Computed values

LaFeGe3 (I4mm, #107)
functional: r2SCAN
remark: doubtful: it includes the strain energy of another functional's geometry
formation energy: -0.44 eV per atom

Cr2Rh (Fd-3m, #227)
functional: AM05
remark: doubtful: it includes the strain energy of another functional's geometry
formation energy: -0.01 eV per atom

Rb2K2AgAuP2 (Pm, #6), (2,2) superlattice
functional: HSE06
formation energy: -0.42 eV per atom

ScCoBC (Pmm2), 1 + 1 superlattice
functional: RPA@r2SCAN
remark: doubtful: it includes the strain energy of another functional's geometry
formation energy: -0.28 eV per atom

MoWCoNi (P4/nmm, #129), (1,1) superlattice
functional: SCAN+rVV10
remark: doubtful: it includes the strain energy of another functional's geometry
formation energy: 0.06 eV per atom

VRu2Si (Fm-3m)
functional: PBEsol
remark: not the ground state
formation energy: -0.59 eV per atom

BaSrAu2Si2 (P-6m2, #187), (2,2) superlattice
functional: SevenNet-l3i5 (machine-learned potential)
formation energy: -0.62 eV per atom

TaMoRhCu5 (Cm, #8), (2,2) superlattice
functional: HSE06
remark: doubtful: it includes the strain energy of another functional's geometry
formation energy: 0.20 eV per atom

W2CoIr (Pmma, #51), (1,1) superlattice
functional: r2SCAN
formation energy: -0.01 eV per atom

Hf4Os2Al3In3 (P-3m1, #164), (2,2) superlattice
functional: r2SCAN+SOC
formation energy: -0.33 eV per atom

MnFeW2P4 (P-3m1, #164), (1,1) superlattice
functional: WC
remark: doubtful: it includes the strain energy of another functional's geometry
formation energy: -0.54 eV per atom

HfZrTeSe (Pm), 1 + 1 superlattice
functional: MACE-MPA-0 (machine-learned potential)
formation energy: -0.92 eV per atom

Mg2LiY (P4/mmm, #123), (4,4) superlattice
functional: HSE06
formation energy: -0.09 eV per atom

Ta4MoWFe2 (P4/mmm, #123), (1,1) superlattice
functional: HSE06
remark: doubtful: it includes the strain energy of another functional's geometry
formation energy: 0.00 eV per atom

ZrTiS4 (P2/m)
functional: r2SCAN+D3(BJ)
formation energy: -1.70 eV per atom

KAuAl2O4 (P-6m2, #187), (1,1) superlattice
functional: r2SCAN
formation energy: -2.24 eV per atom

Y10CP (R-3m, #166), (1,1) superlattice
functional: PBEsol
formation energy: -0.30 eV per atom

RuB2 (Pmmn)
functional: r2SCAN
formation energy: -0.31 eV per atom

argentic fluoride (Immm, #71)
functional: PBEsol+D3
remark: doubtful: it includes the strain energy of another functional's geometry
formation energy: -1.03 eV per atom
expt.: AgF2 (Pbca): formation enthalpy = -86 kcal/mol (298 K)

Ba2Ga6SiGe (Aem2, #39), (2,2) superlattice
functional: r2SCAN
formation energy: -0.44 eV per atom

Cr4AsP (P4/nmm), 2 + 2 superlattice
functional: LDA
remark: not the ground state
formation energy: 0.17 eV per atom

Lu2NbVCo8 (P-4m2, #115), (1,1) superlattice
functional: WC
remark: doubtful: it includes the strain energy of another functional's geometry
formation energy: -0.15 eV per atom

Fe3Co3Pt2 (Pmm2, #25), (1,1) superlattice
functional: PET-OMat-S (machine-learned potential)
formation energy: -0.09 eV per atom

Sc3AsS2 (Immm)
functional: BEEF-vdW
remark: doubtful: it includes the strain energy of another functional's geometry
formation energy: -1.73 eV per atom